Calculated properties

[r2SCAN+rVV10] C16H10BrN4O3Re (P-1): number of electrons in occupied 5d states per Re atom = 5.8, occupied Re 5d band centre relative to the VBM = -2.24 eV, number of electrons in occupied 2p states per C atom = 2.6, occupied C 2p band centre relative to the VBM = -5.38 eV, number of electrons in occupied 2p states per O atom = 4.4, occupied O 2p band centre relative to the VBM = -5.78 eV
[r2SCAN + spin-orbit coupling] cubic perovskite RbMgF3 (Pm-3m): energy separation between the VBM and the split-off band = 0.032 eV, spin-splitting energy ΔE (VB) = 0.00 meV, valence-band spin-splitting coefficient α = 0.00 eV Å, spin splitting of the conduction band = 0.00 meV, SOC-induced spin-splitting parameter α (conduction band) = 0.00 eV Å
[r2SCAN+U] trigonal LiTlNpCl6 (P-31c, no. 163): avg. Bader charge (Li) = 0.92 e, avg. Bader charge (Tl) = 0.81 e, avg. Bader charge (Np) = 2.36 e, avg. Bader charge (Cl) = -0.68 e
[r2SCAN meta-GGA] orthorhombic Fe2Ni3Rh3 (Pmmm, no. 47): net magnetization = 1.4 μB per atom
[r2SCAN meta-GGA] monoclinic Au3Zn2In2 (C2/m, no. 12): ε″ (interband, 3 eV) = 10, ε″ (interband, 5 eV) = 3.3
[r2SCAN meta-GGA] tetragonal Ag6GaSb (P4/mmm, no. 123): ⟨ε_2^inter⟩ (800–2500 nm) = 41
[r2SCAN meta-GGA] MgAu4Zn2Al (R-3m): reflectivity at 450 nm = 81 %, reflectivity at 550 nm = 74 %, reflectivity at 633 nm = 72 %, reflectivity at 650 nm = 72 %
[r2SCAN meta-GGA] SrCaPt2Ga4 (Amm2): Sr 4d PDOS at E_F (states/eV/Sr atom) = 0.37, Ca 3d PDOS at E_F (states/eV/Ca atom) = 0.31, Pt 5d PDOS at E_F (states/eV/Pt atom) = 0.20, Ga 4s PDOS at E_F (states/eV/Ga atom) = 0.051, Ga 4p PDOS at E_F (states/eV/Ga atom) = 0.42
[r2SCAN meta-GGA] Ca4CuAg (C2/c): Ca 3d PDOS at E_F (states/eV/Ca atom) = 0.57, Cu 3d PDOS at E_F (states/eV/Cu atom) = 0.042, Ag 4d PDOS at E_F (states/eV/Ag atom) = 0.026
[HSE06 hybrid DFT] Sr4Sn3VO12 (Fmmm): calculated bandgap = 2.8 eV
[r2SCAN meta-GGA] tetragonal LaPtGa2Ge (I4mm, no. 107): incompressibility = 97 GPa
[r2SCAN+U] tetragonal KCoTiO4 (I-4, no. 82): shortest Ti–O distance = 1.82 Å, shortest Co–O distance = 1.84 Å, shortest K–O distance = 2.82 Å
[r2SCAN+U] monoclinic Gd5V2O12 (C2, no. 5): opposite-spin valence band edge below the VBM = 1.02 eV, opposite-spin CBM relative to the overall CBM = 0.10 eV
[r2SCAN meta-GGA] cubic Fr2TlGaF6 (Fm-3m, no. 225): electronic band gap at the r2SCAN level without SOC = 5.46 eV
[r2SCAN + spin-orbit coupling] KBaAsS4 (P21/m): spin-splitting energy ΔE (VB) = 0.00 meV, valence-band spin-splitting coefficient α = 0.00 eV Å, spin splitting of the conduction band = 0.00 meV, SOC-induced spin-splitting parameter α (conduction band) = 0.00 eV Å
[r2SCAN+U] Na3WF8 (C2/c): opposite-spin valence band edge below the VBM = 2.48 eV, opposite-spin CBM relative to the overall CBM = 0.07 eV
[r2SCAN+rVV10] hexagonal Fe2Ga2S5 (P63/mmc, no. 194): density of states at the Fermi energy = 0.56 per eV per atom
[r2SCAN meta-GGA] monoclinic Zr2Ta4C3As3 (C2/c, no. 15): product of resistivity and electron mean free path along the least favourable axis = 29.4 ×10⁻¹⁶ Ω m²
[HSE06 hybrid DFT] KAgCo2Cl6 (C2/c): calculated bandgap = 3.6 eV
[r2SCAN+U] rhombohedral BiCuF6 (R-3, no. 148): magnitude of the Cu quadrupole coupling constant = 1.47 MHz, highest-frequency Cu NQR line = 0.742 MHz, main component V_zz of the EFG tensor at F = 14.5 ×10²¹ V/m², asymmetry parameter of the electric field gradient at F = 0.24
[r2SCAN+rVV10] Y6Bi5Te (C2/m): Y 4d PDOS at E_F (states/eV/Y atom) = 0.33, Bi 6s PDOS at E_F (states/eV/Bi atom) = 0.001, Bi 6p PDOS at E_F (states/eV/Bi atom) = 0.060, Te 5s PDOS at E_F (states/eV/Te atom) = 0.001, Te 5p PDOS at E_F (states/eV/Te atom) = 0.039
[r2SCAN+rVV10] monoclinic Bi2AsSe (P2/c, no. 13): product of resistivity and electron mean free path along the least favourable axis = 18.8 ×10⁻¹⁶ Ω m²
[r2SCAN meta-GGA] tetragonal LaNiPtSb2 (P4/nmm, no. 129): number of electrons in occupied 5d states per La atom = 2.2, band center ε_5d − E_F of occupied La states = -2.88 eV, number of electrons in occupied 4f states per La atom = 0.2, band center ε_4f − E_F of occupied La states = -1.91 eV, number of electrons in occupied 3d states per Ni atom = 8.9, band center ε_3d − E_F of occupied Ni states = -2.19 eV
[r2SCAN meta-GGA] Hf3Mn2Rh (P4/mmm): net magnetization = 0.1 μB per atom